When the neutral V_N defect (site 2 of 2) in boron nitride (BN) [P-6m2] (36-atom cell, B-rich) is calculated with MACE-MPA-0 (machine-learned potential) (remark: doubtful: it includes the strain energy of another functional's geometry), the E_form is 3.94 eV.
We ran PBE on a 2D form of ordered Hf0.75Ti0.25S2 [P-3m1] (1 layer) and found that its CBM depth below vacuum is 5.64 eV.
We ran PET-OMat-S (machine-learned potential) on the Cu_Zn defect (site 2 of 2) in ordered Mg0.5Zn0.5O [P3m1] (1 in 8) and found that its ΔE_sub is 2.52 eV.
When the (100) surface of Sc3In2AlN6 [C2/m] (13.5 Å film) is calculated with SevenNet-0+D3(BJ) (machine-learned potential), the surface energy is 1.02 J m-2.
We ran LDA on TiAu2 [I4/mmm] and found that its total magnetic moment per atom is 0.00 μB/atom.
Measurements on SnSb (phase not stated) find a band gap of 0 eV (a metal, no gap). We ran optB88-vdW on tin antimonide (SnSb) [I-4m2] and found that its calculated E_gap is 0.00 eV.
We ran rev-vdW-DF2 on a 2D form of AuTlI4 [P21/c] (2 layers) and found that its ionization energy is 5.96 eV.
We ran PBE on the Zr_Ta defect in alpha-elemental tantalum (1 in 32) and found that its ΔE_sub is 0.51 eV.
When a (0001) slab of aluminium (Al) (about 7 Å thick) is calculated with BLYP, the N(E) within ~0.2 eV of E_F is 0.391 states/eV per atom.
We ran HSE06@PBE on a (0 0 1) slab of ST12 germanium (3.6 Å film, hydrogen-capped) and found that its CBM depth below vacuum is 2.71 eV.
We ran PET-OMat-S (machine-learned potential) on Ga4SbP3 [P-43m] and found that its ΔH_mix relative to GaSb (F-43m) and GaP (F-43m) is 59.46 meV atom⁻¹.
We ran PW91+SOC on W2Mo [Fmmm] and found that its N(E) within ~0.2 eV of E_F is 0.516 states/eV per atom and its ⟨v_F⟩ is 6.958 10⁵ m/s.
When a (0 1 0) slab of WMoGeSi3 [Amm2] (9.1 Å film) is calculated with r²SCAN+rVV10, the calculated E_gap is 0.00 eV.
We ran PBEsol on a (0 0 1) slab of PdSeS [P21/c] (8.5 Å film) and found that its surface energy is 0.61 J m-2.
As measured, W (Im-3m) has a mean surface energy of 2.9 J/m². When a (1 1 1) slab of wolfram (W) (5.5 Å film) is calculated with optB86b-vdW (remark: doubtful: it includes the strain energy of another functional's geometry), the surface energy is 3.96 J m-2.
We ran PBEsol on a (1 0 0) slab of ordered Sc0.6In0.4N [C2/m] (9.3 Å film) and found that its calculated E_gap is 0.15 eV.
When HfMoSi [Pnma] is calculated with PBEsol, the formation energy per atom is -0.75 eV per atom.
In experiments on AlAs (F-43m), the ionisation energy is 6 eV. We ran PBE on a (10-10) slab of wurtzite aluminium arsenide (13.9 Å film) and found that its ionization energy is 5.21 eV.
When Al5InAs3P3 [P1] is calculated with PBEsol, the mean bond length at the As site for 4-fold coordination is 2.480 Å.
We ran LDA on a (0 1 0) slab of ordered AlAs0.5Sb0.5 [Cm] (5.3 Å film) and found that its N(E) within ~0.2 eV of E_F is 0.259 states/eV per atom.
We ran PBEsol on the (100) surface of KCdSb [P4/nmm] (14.4 Å film) and found that its surface energy is 0.36 J m-2.
We ran WC on a (1 1 0) slab of B2 TiFe (16.5 Å film) and found that its E_vac − E_F is 4.49 eV.
We ran PBE on a (0 1 0) slab of Ni2AuAg [C2/m] (6.9 Å film) and found that its E_vac − E_F is 4.64 eV.
When the Ta_W defect (site 1 of 2) in TiW4Ru5 [P4/mmm] (25% Ta) is calculated with optB88-vdW, the N(E) within ~0.4 eV of E_F is 0.915 states/eV per atom.